First-principles data

ZnPb₂I₆ [C2/m] / mBJ / calculated direct gap E_g,dir: 3.071 eV
Y8Si5C [I-4] / HSE / atomic volume: 23.2 Å3/atom
In₂Ga₂As₃Sb [P3m1], +0.5% (0001) biaxial strain / r²SCAN (remark: without LO-TO splitting) / highest Γ-point phonon frequency: 250 1/cm
Sr₂Sn₂AsP [Pm] / GGA-PBEsol / calculated VBM–CBM gap: 0.00 eV
NaLiIn₂Te₄ [I4̄], applied [001]–[100] shear of +3% / DFT-LDA / calculated direct gap E_g,dir: 1.176 eV
ZnFe7N2 [I4/mmm] / PBEsol+DMFT / maximum dynamically screened moment of a d shell in the paramagnetic state: 2.683 Bohr magnetons / largest instantaneous d-shell magnetic moment: 2.825 Bohr magnetons
Sr₂SI₂ [P3̄m1] / vdW-DF2 / frequency of the lowest Γ-point optical mode (negative values denote imaginary frequencies): 42.81 1/cm
LaGaOSeS [P2₁/m] / r²SCAN+D3(BJ)-ATM / enthalpy of formation: -2.14 eV per atom
Sn₂ZrSiO₆ [R3] / HSE (remark: doubtful: it includes the strain energy of another functional's geometry) / enthalpy of formation: -2.29 eV per atom
CsKPdGe2 [P-6m2] / GGA-PBEsol / CBM effective mass: 0.31 m_e
CaAuGe [P63/mmc], on the lattice of CaPtGe / GGA-PBEsol / density of states N(E) averaged over approximately E_F ± 0.2 eV: 0.644 states/eV per atom / ħω_p (directional average): 5.417 eV / free-carrier plasma energy in the ab plane: 5.208 eV / Drude plasma energy ħω_p along the c axis: 5.811 eV / product of resistivity and electron mean free path, averaged over directions: 10.91 10⁻¹⁶ Ω m² / ρ_0λ within the basal plane: 12.95 10⁻¹⁶ Ω m²
ZnPdP [F-43m] / GGA-PBEsol (remark: without LO-TO splitting) / highest Γ-point phonon frequency: 238 1/cm